Compound  Space group  Case  Method  Result
Mn-Ni-Zn compound MnNiZn2  No. 139  at 3 GPa  vdW-DF  mean atomic volume 13.1 Å3/atom
hafnium nickel carbide (Hf2Ni21C6)  No. 225  -  DFT (PBE)  largest local magnetic moment (spin contribution) 0.000 Bohr magnetons
Nb-Ru-Zn compound NbRu2Zn  No. 225  on the lattice of WRu2Zn  HSEsol  bulk elastic modulus 296 GPa
Sc5Sb4Se  No. 87  -  PET-OMAD-S (machine-learned potential)  mean atomic volume 23.5 Å3/atom